crystal; symmetry; case; functional; remark; result
BHF2 on Mo(110); -; -; detailed balance with unit sticking on RPBE//rev-vdW-DF2; the same calculation in rev-vdW-DF2 missed its lab check on binding energies; "log10 k_des(200 °C) in s⁻¹ 11.5; log10 k_des(300 °C) in s⁻¹ 12.4; log10 k_des(400 °C) in s⁻¹ 13.0"
Si-terminated IrSi(011) with one Ir atom 0.8 Å below the surface replaced by Hf; -; lattice parameters b < a < c; BEEF-vdW on rescaled rev-vdW-DF2 geometries; the same calculation in rev-vdW-DF2 missed its lab check on pure metals; substitution energy of Hf for Ir relative to bulk Hf and bulk Ir 0.43 eV
titanium mononitride (TiN); Fm-3m; [100] tensile test at a constant confining pressure of 8 GPa, other stresses relaxed, stress and strain measured from the hydrostatically compressed state; r2SCAN; -; "ε_trans (⊥ load, ⊥ [010]) at ε_axial = +1% -0.2 %; ε_trans (⊥ load, ⊥ [010]) at ε_axial = +2.5% -0.4 %; ε_trans (⊥ load, ⊥ [010]) at ε_axial = +5% -0.8 %; ε_trans (⊥ load, ⊥ [010]) at ε_axial = +7.5% -1.1 %"
HF-promoted Si–N hydrolysis of the silicon nitride model cluster Si(NH2)2F-NHSiH3 in water; -; 3 additional explicit water molecules, 1 M etchant, associative mechanism; PBE0-D3(BJ)/SMD//B3LYP-D4; this method missed its lab check; "Gibbs free energy of the third intermediate (adduct) relative to the separated reactants at 25 °C -43.7 kJ mol⁻¹; Gibbs energy of the Si–O bond-forming transition state TS4 referenced to infinitely separated reactants at 25 °C -29.1 kJ mol⁻¹; free energy of the adduct INT4 relative to the isolated reactants at 25 °C -27.5 kJ mol⁻¹; Gibbs free energy change from the isolated reactants to the fifth transition state, which involves 2 hydrogen transfers, at 25 °C -24.2 kJ mol⁻¹; free-energy difference at 25 °C (fifth intermediate, an adduct, minus separated reactants) -32.1 kJ mol⁻¹; Gibbs energy of the sixth transition state relative to the separated reactants (2 H transfers, 25 °C) -23.0 kJ/mol"
dissociative electron ionisation of an isolated NbF5(OH2) molecule giving neutral NbF4(OH2), F⁺ and 2 outgoing electrons; -; -; B2GP-PLYP-D3(BJ)//ωB97X-D3(BJ); not checked against measurements; thermochemical reaction threshold ΔE(0 K) 22.76 eV
an isolated pair of neutral Sr atoms; -; lowest electronic state found; scalar-relativistic r2SCAN; -; "gap from the lowest to the next electron configuration found with the atoms 1.8 Å apart 0.19 eV; gap from the lowest to the next electron configuration found with the atoms 2 Å apart 0.49 eV; gap from the lowest to the next electron configuration found with the atoms 2.2 Å apart 0.62 eV; gap from the lowest to the next electron configuration found with the atoms 2.4 Å apart 0.53 eV; gap from the lowest to the next electron configuration found with the atoms 2.6 Å apart 0.40 eV; gap from the lowest to the next electron configuration found with the atoms 2.8 Å apart 0.16 eV"
ordered Hf0.5Zr0.5O2; P-1; Na substituting for Hf, atomically ordered alloy; HSE06; -; "Na–O nearest-neighbour bond length for charge +1 2.05 Å; Δr(Na) from the lattice site, q = +1 0.67 Å; Na–O nearest-neighbour bond length for charge 0 2.15 Å; Δr(Na) from the lattice site, q = 0 0.27 Å; Na–O nearest-neighbour bond length for charge -1 2.20 Å; Δr(Na) from the lattice site, q = -1 0.17 Å"
monoclinic hafnium dioxide; -; Au at an interstitial site, overall spin moment 1 μB when the defect charge is 0, 0 μB when it is -1; DD-r2SCAN; one charge is never the lowest (negative U); "(0/-) level relative to the valence band maximum 4.02 eV; (0/-) level's depth below the conduction band minimum 2.57 eV"
N2H4* + Br* → NH2NH* + HBr* on the N-terminated ε-TaN(10-11) surface; -; -; rev-vdW-DF2; not checked against measurements; reaction energy relative to isolated adsorbed species, without coadsorbate interactions 1.25 eV
H_S point defect in suspended monolayer 2H-MoS2; -; -; dielectric-dependent range-separated hybrid r2SCAN; -; "favoured charge state q for EF in the middle of the gap 0.00 e; q_max (stable charge states) 1 e; stable charge state, min. -1 e"
gas-phase reaction NbCl5(py) → NbCl5 + pyridine; -; py: pyridine; CCSD(T)//PBE0-D3(BJ); not checked against measurements; bond strength as the dissociation enthalpy at T = 298 K 116.4 kJ mol⁻¹
atomic N on the Al(111) surface; -; 2.0 N atoms/nm², most stable site; rev-vdW-DF2; -; "maximum host-atom displacement Δr_max 0.23 Å; elastic strain energy stored in the host lattice 0.42 eV"
AlFI2(ads) → AlFI(ads) + I(ads) on NiAl(110) with mixed Al/Ni termination; -; -; harmonic transition-state theory on optB88-vdW//rev-vdW-DF2; "the same calculation in rev-vdW-DF2 missed its lab check on barriers; a bond is so stretched that an adsorbate may be little more than its pieces"; "log10 of the rate constant of the forward reaction in s⁻¹ at 200 °C 11.3; log10 of the rate constant of the forward reaction in s⁻¹ at 300 °C 11.4; log10 of the rate constant of the forward reaction in s⁻¹ at 400 °C 11.6"
alpha-quartz silicon dioxide; -; H at an interstitial site; r2SCAN with HSE06 band edges; -; "ZPL (h⁺ capture at q = -1) 4.80 eV; dFC (hole capture, initial charge state -1) 2.39 eV; ⟨ħω⟩ (h⁺ capture, initial q = -1) 80 meV; lower bound on the electron–phonon coupling strength (Huang–Rhys S) for hole capture at defect charge -1 29.8; ΔEb (classical, nonradiative hole capture, q = -1) 0.60 eV; PL FWHM (300 K, hole capture, initial charge -1) 1.08 eV"
non-crystalline InGaZnO4; -; "In atom (bonded to 6 O; 2.94 Å from the defect) at an O vacancy holding two H (charge 0; as two H on metals; the missing O was bonded to 3 In and 1 Zn; nearest metals Zn at 1.9 Å, In at 2.2 Å, In at 2.2 Å, In at 2.3 Å and Zn at 3.0 Å)"; HSE06 on r2SCAN geometries; "such values missed their lab check, which had only other elements; a learned potential made the glass"; indium-115 quadrupolar coupling C_Q -303 MHz
gaseous Ir(SiH3)(CO); -; name: carbonyl(silyl)iridium; binary-encounter-Bethe (BEB) theory on Hartree-Fock orbitals with an ωB97M-V threshold; "not checked against measurements; Hartree-Fock's electronic state may differ from DFT's"; "electron-impact ionisation rate coefficient for Maxwellian electrons at kT = 2 eV 6.1e-16 m³/s; electron-impact ionisation rate coefficient for Maxwellian electrons at kT = 3 eV 4.1e-15 m³/s; electron-impact ionisation rate coefficient for Maxwellian electrons at kT = 5 eV 2.3e-14 m³/s; electron-impact ionisation rate coefficient for Maxwellian electrons at kT = 10 eV 1e-13 m³/s"
gaseous SnCl3(dmae); -; name: trichloro(2-dimethylaminoethoxo)tin; r2SCAN-D4//ωB97X-D3(BJ); not checked against measurements; "vertical ionisation energy (VIE) 9.50 eV; adiabatic ionization energy (rearranged cation) 8.00 eV; vertical first electron affinity 0.47 eV; adiabatic electron affinity 1.90 eV; anion VDE 2.93 eV"
gas-phase reaction TeH(NEt2) → TeH + NEt2; -; -; a collision-limit estimate on ωB97M(2)//PBE0-D3(BJ); "not checked against measurements; spin-orbit coupling is treated only roughly"; "log10 of an upper bound on the high-pressure rate constant in s⁻¹ at 200 °C -0.9; log10 of an upper bound on the high-pressure rate constant in s⁻¹ at 300 °C 2.3; log10 of an upper bound on the high-pressure rate constant in s⁻¹ at 400 °C 4.5"
diamond cubic elemental silicon; -; Ni at a substitutional site, charge -1, spin 1/2, about Cs symmetry, nucleus: Ni with 4 Si at 2.23 to 2.27 Å, part of the defect and with the most spin; HSE06; "transition-metal guests' couplings missed their lab check; not the lowest state that a search found; the ground state is unsure; much of the isotropic part may be the PAW potential's error; the orbital term is left out, and may be large"; "smallest-magnitude principal value of the ⁶¹Ni hyperfine tensor 11.6 MHz; ⁶¹Ni A-tensor principal value (middle by magnitude) -33.5 MHz; largest-magnitude principal value of the ⁶¹Ni hyperfine tensor 94.3 MHz; core-polarization component of the isotropic ⁶¹Ni HFCC 45.1 MHz"
gaseous VCl3(OEt); -; name: trichloro(ethoxo)vanadium; ωB97M-V//ωB97X-D3(BJ); -; "ΔE_relax (cation, neutral geometry → cation geometry) -0.46 eV; anion energy change on optimisation from the neutral molecule's geometry -0.62 eV"
gas-phase ion-pair formation e⁻ + YCl3(OMe2) → YCl3⁻ + Me2O⁺ + e⁻; -; -; PBE0-D3(BJ)//ωB97X-D3(BJ); not checked against measurements; thermochemical reaction threshold ΔE(0 K) 9.42 eV
threefold-coordinated Si atom bonded to two O and one Si near the interface of SiO2 on Si0.75Ge0.25(110) strained to the in-plane lattice constant of Si; -; 1.4 Å into the amorphous SiO2 from interface 1, total charge 0, reaction: Si-H + H′2 → Si-H′ + HH′; r2SCAN + harmonic transition-state theory; "one path at one site in one model; only H's modes are counted; no tunnelling; the same calculation in HSE06 missed its lab check"; "kf,H/kf,D at 125 °C 2.5; kf,H/kf,D at 400 °C 2.2; KIE (kH/kD) of the reverse reaction at 125 °C 2.0; KIE (kH/kD) of the reverse reaction at 400 °C 2.0"
clean Pt(111) surface after uptake of 1.2 Br atoms/nm²; -; reaction Br(g) → Br(surface), surface area of 0.80 nm² per cell; RPBE//r2SCAN+rVV10; "r2SCAN+rVV10 missed its lab check; r2SCAN+rVV10's magnetism here may be an artefact"; coverage-averaged reaction energy, 0 → this coverage -2.07 eV
w-aluminium nitride; -; Na at an interstitial site, at the energy minimum of the migration path; PBEsol; "depends on the cell's size; not checked against measurements"; "minimum eigenvalue of the elastic dipole tensor P(q = +1), electron chemical potential at the VBM (positive for a defect that expands the host) 11.2 eV; elastic dipole tensor, middle principal component, q = +1, EF at VBM, positive if the defect expands the lattice 11.2 eV; P1 in the +1 charge state for EF = Ev (elastic dipole principal values ordered P1 ≥ P2 ≥ P3, positive for dilatation of the crystal) 15.5 eV"
Gd-substituted polar orthorhombic HfO2 with Gd on 6.25% of cation sites and 1.56% of the O sites vacant to compensate it; -; (111) epitaxial film, +2% biaxial strain, alloy modeled by one Hf30Gd2O63 SQS; r2SCAN+rVV10; -; "theoretical density 10.095 g/cm^3; effective polar-mode frequency 275 cm⁻¹"
(111)-oriented bixbyite In2O3 with 10.1 oxygen atoms per nm² of its clean surface exchanged for fluorine at 2 F per O; -; surface area of 1.78 nm² per cell; r2SCAN+rVV10; a rebuilt layer, which a real surface needn't reach; ΔV_vac relative to the unmodified surface, referenced to the bulk-like potential in the slab interior 1.30 eV
InGaZnO4 in the R3m structure with 25% Nb occupancy of the Ga positions (dopant density 3.1×10²¹ cm⁻³); -; Ga and Zn ordered into separate layers, periodic C1h impurity centers in the neutral charge state, lattice vectors from r2SCAN before doping, SOC off; HSE06 on r2SCAN geometries; "this method missed its lab check; another form is close in energy, and other methods may prefer it"; "calculated ΔEg (undoped host, same electron density, jellium background) -0.244 eV; optical band gap widening (undoped host, same electron concentration, jellium background) 1.878 eV; optical effective mass for the same electron doping modelled by a uniform neutralising background instead of dopants 0.610 m₀; intraband plasma frequency of the pure host at equal electron doping with a homogeneous neutralizing background 2.63 eV"
GaAs (F-43m) with C on 1.56% of the As sites (3.4×10²⁰ cm⁻³); -; periodic array of neutral dopants, at the undoped r2SCAN lattice, site symmetry -43m; r2SCAN; not checked against measurements; "average distance from C to its nearest neighbors 2.054 Å; displacement of the C atom from its ideal lattice site 0.00 Å; mean NN distance dNN of the replaced atom (undoped host) 2.454 Å"
β-ZrF4(100); -; reaction Zr* + 4 F* + 2 HI(g) → Zr vacancy + ZrF2I2(g) + 2 HF(g) at a top Zr atom (originally bonded to 6 F), 1.54 nm² cell; r2SCAN+rVV10; this method missed its lab check on which materials etch; energy change of the overall reaction per etched atom 4.05 eV
bare C54-phase TiSi2(001); -; "surface Si atom (bonded to 2 Si and 4 Ti, and to Co of the adsorbate; level with the adsorbate-free surface's top heavy atom; one of 2 alike) beside intact adsorbed CoCp2, surface coverage 0.64 nm⁻²"; PBEsol ΔSCF on r2SCAN+rVV10 geometries; "its lab check passed, but had no case like this; the thin slab distorts; the surface is metastable, as it has a lower form; partly dissociated, with a bond stretched by over 18%"; "Si 2p3/2 binding energy (referenced to the Fermi level, calibrated to one measured line) 99.27 eV; ΔEB(Si 2p3/2) relative to the substrate line 0.11 eV"
the aqueous reaction H3PO4 + Sn(OH)3(OSi(OH)3) → Si(OH)3(OP(O)(OH)2) + Sn(OH)4; -; undissociated molecules at 1 mol/L in pure water, no explicit solvent; r2SCAN-D4/SMD//B3LYP-D4; checked against only a few measurements; G(products) − G(reactants) at 25 °C 1.3 kJ mol⁻¹
Ru atom dissolved interstitially in amorphous Si4O5N2; -; charge q = -1, EF − E_VBM = Eg/2, mean of the per-cell minimum-energy sites; r2SCAN+rVV10 on r2SCAN geometries; "not checked against measurements; a learned potential made the glass"; "dissolution energy relative to bulk Ru 3.46 eV; E_sol vs. isolated Ru atom -3.21 eV"